Sn3Sb2Se6 (space group P-31m), +1.5% shear strain between [11-20] and [0001] by r²SCAN => density of states within about 0.4 eV of the Fermi level 0.138 states/eV per atom, energy relative to the unstrained cell 0.516 meV/atom, shear stress 0.384 GPa
trigonal TaPt4S7Se3 (space group P3m1) by vdW-DF => density of states within about 0.4 eV of the Fermi level 0.206 states/eV per atom
trigonal In4Sn4BiSb3 (indium tin bismuth antimonide) (space group P3m1) by HSE => density of states within about 0.4 eV of the Fermi level 0.343 states/eV per atom
BaCrF6 (space group R-3m), no spin by DFT-LDA => density of states within about 0.4 eV of the Fermi level 1.033 states/eV per atom